Calculated properties

| Compound | Symmetry | Case | Method | Remark | Result |
|---|---|---|---|---|---|
| amorphous In-Ga-Zn oxide (In:Ga:Zn = 4:2:3) | - | O atom (neighbours In at 2.08 Å (which has 4 O), In at 2.09 Å (5 O), In at 2.21 Å (6 O); 2.28 Å from the defect) at an O vacancy (charge +2; the missing O was bonded to 4 In; nearest metals In at 2.3 Å, In at 2.3 Å, In at 2.6 Å, In at 2.6 Å and In at 3.3 Å) | HSE06 on r2SCAN geometries | such values missed their lab check; a learned potential made the glass | ¹⁷O QCC (C_Q) 5.71 MHz; asymmetry parameter of the nuclear quadrupole interaction 0.71 |
| SiClI$_3$ on Si-terminated hexagonal MoSi$_2$(10$\bar{1}$1) | - | - | optB88-vdW//rev-vdW-DF2 | the same calculation in rev-vdW-DF2 missed its lab check on binding energies | Gibbs free energy change on adsorption (harmonic) at 200 °C and 10 Pa 0.52 eV; Gibbs free energy change on adsorption (harmonic) at 300 °C and 10 Pa 0.79 eV; Gibbs free energy change on adsorption (harmonic) at 400 °C and 10 Pa 1.05 eV |
| rutile SnO$_2$ | P4$_2$/mnm | complex of a vacancy on the oxygen sublattice and aluminum incorporated on the tin sublattice, charge +1, atom: Sn with 5 O at 1.97 to 2.04 Å, 2.3 Å from the defect | r2SCAN ΔSCF | such values missed their lab check, which had only other elements | Sn 3d core-level shift relative to the perfect crystal 0.88 eV; initial-state Sn 3d binding-energy shift with respect to the pristine crystal 0.97 eV; screening contribution to the Sn 3d binding-energy shift with respect to the pristine crystal -0.09 eV |
| reaction Cu(dmap)2* → Cu(CH3N(CH3)CH2CH(CH2)O)(dmap)* + H* on Al-terminated θ-CuAl2(001) | - | dmap: 1-dimethylamino-2-propoxide | rev-vdW-DF2 | this method puts whole depositions too far uphill; a bond is so stretched that an adsorbate may be little more than its pieces | surface reaction energy ΔE, each adsorbate in its own cell 0.37 eV |
| aqueous conversion of [Ni(OH)2(H2O)4]⁺ (octahedral, doublet) to [NiO(H2O)5]⁺ (octahedral, quartet) | - | H₂O(l) used to balance the equation | r2SCAN-D4/SMD//B3LYP-D4 with no outer waters | not checked against measurements | standard Gibbs energy change at 25 °C 48.2 kJ mol⁻¹ |
| reaction Hf(N(CH3)2)2N* → Hf(N(CH3)2)N* + N(CH3)2* on Hf/N-terminated HfN(100) | - | - | harmonic transition-state theory on RPBE//rev-vdW-DF2 | the saddle has no imaginary mode on a rigid slab; the program warned about an electronic state | log10 k$_{fwd}$ (s⁻¹) at 200 °C -1.8; log10 k$_{fwd}$ (s⁻¹) at 300 °C 0.8; log10 k$_{fwd}$ (s⁻¹) at 400 °C 2.6 |
| bare Ru(0001) | - | ordered monolayer of the carboxylic acid C3H6O2 (R-COOH → RCOO* + ½ H2, R = ethyl), 4.54 molecules per nm², 2 per cell | optB88-vdW on rev-vdW-DF2 geometries | not checked against measurements | reaction energy per molecule relative to the uncoated surface and gas-phase molecules (negative = favorable) -1.68 eV |
| amorphous multicomponent oxide with In, Ga and Zn cations in a mole ratio of 2:1:3 | - | O atom (bonded to 3 In and 1 Zn at 2.07 to 2.24 Å), pristine, quenched model 1 | LAK on r2SCAN geometries | such values missed their lab check; a learned potential made the glass | ¹⁷O QCC (C_Q) 2.87 MHz |
| hydrogen-terminated silicon (100)-(2×1) with one hydrogen atom at each end of every dimer | - | band of the bend of SiH bonded to three Si (4 modes per cell) at the reacting site after the step Si-H* + Hf(NEtMe)4 → Si-Hf(NEtMe)3* + HNEtMe, 1.2 nm² surface cell | DFT (PBEsol) | not checked against measurements; the product may have lower forms; rough, from few k-points | infrared intensity per cell, sum of the two in-plane polarizations 1200 km/mol |
| first intermediate in the aqueous cleavage of the Si-O bond of Si(OH)3-OZr(OH)3 (a cluster model of a silicate of Zr) by OH⁻ | - | 3 further explicit waters, etchant at 1 mol/L, associative path; at this point: adduct | ωB97M-V/SMD//B3LYP-D4 | - | Wiberg bond order between the central Si and the leaving O 0.60; IAO charge on the central Si atom 1.88 e; IAO charge q(O) of the leaving atom -0.85 e |
| β-Si$_3$N$_4$(0001) with 6.0 NH$_2$/nm² and 6.0 NH/nm² | - | gain peak (mostly the rock of CH3 bonded to N; the lower in wavenumber of 2 such) in the infrared difference spectrum (after less before, reacting groups only, field normal to the surface, 20 cm-1 line width) of the step N-H* + SiMe2(NMe2)2 → N-SiMe(NMe2)2* + CH4, 1.5 nm² surface cell | r2SCAN+rVV10 | not checked against measurements; the product may have lower forms | IR intensity increase ΔI per cell, as one line of the same peak height 6.6 km/mol |
| Mo | Im$\bar{3}$m | under (110)[1$\bar{1}$1] shear, all other stress components relaxed | DFT (r2SCAN) | - | ΔV/V$_0$ at shear strain γ = 18.8% 1.3 %; ΔV/V$_0$ at shear strain γ = 21% 1.6 %; ΔV/V$_0$ at shear strain γ = 24.5% 2.0 % |